r2SCAN meta-GGA predicts that ScMoGa5Ge [Cmmm] has a bulk modulus of 116 GPa.
r2SCAN meta-GGA predicts that Mn3FeZnAl3 [P4mm] has a largest atomic moment of 3.32 μB, a magnetisation of 0.00 T, a size of the spin polarisation at Fermi level of 0.00 % and a lead of parallel spins over the best other order of -59 meV per magnetic atom.
r2SCAN+rVV10 gives Cs7SiAs7S15 [P1] a density of 3.45 g/cm³, an energy above competing phases of 50 meV/atom and a cohesive energy of 3.39 eV/atom.
r2SCAN+rVV10 predicts that zinc-blende BP [F-43m] has a shear modulus of 174 GPa and a Young's modulus of 390 GPa. Experiment gives it a shear modulus of 136 GPa and a Young's modulus of 324 GPa.
r2SCAN meta-GGA gives Ir2Ga [P2/m] a formation energy of -0.2 eV/atom.
r2SCAN+rVV10 gives Ba2BiO [I4/mcm] a shear modulus of 18 GPa and a Young's modulus of 45 GPa.
r2SCAN meta-GGA gives a (111) slab of NbPt3 [I4/mmm] a surface energy of 2.2 J/m2.
r2SCAN with independent particles and HSE06's gap, at 589 nm predicts that ZnSCl2 [C2] (gap: HSE06, wavelength: 589, thickness: 500) has a refractive index at 589 nm, if that lies below the direct gap of 1.77 and a birefringence at 589 nm, if that lies below the direct gap of 0.139.